Calculated properties

Calculations on NbZrC₂ [R3m] with PET-OMat-S (machine-learned potential) yield a lowest optical phonon at the zone centre (negative if imaginary) of 155.9 cm⁻¹. Calculations on RhIr₃ [Pm-3m] with N12 yield a lowest optical phonon at the zone centre (negative if imaginary) of 135.0 cm⁻¹. Calculations on Al₄NPAs₂ [Amm2] with PET-MAD-S 1.6 (machine-learned potential) yield a lowest optical phonon at the zone centre (negative if imaginary) of 91.72 cm⁻¹. With Stillinger-Weber (force field), we obtain for CdZnSSe [R3m] a lowest optical phonon at the zone centre (negative if imaginary) of 58.16 cm⁻¹.